Calculated properties

Formula, Symmetry, Case, Theory, Remark, Magnetic moment per atom [Bohr magnetons per atom]
trigonal Cl₆Li₂Re, P3̄1m, -, rVV10, not the ground state, 0.33
tetragonal AuCrPt₆, P4/mmm, spins alternating (001) planes, r2SCAN, -, 0.00
RuCo2NiAl4, P4/mmm, "+2.4% biaxial strain in the (100) plane, other dimensions held", PBEsol, -, 0.00
orthorhombic O₃PbRu, Pnma, at 4 GPa, PBEsol, doubtful: the cell's symmetry or starting geometry may have kept it from a lower structure, 0.15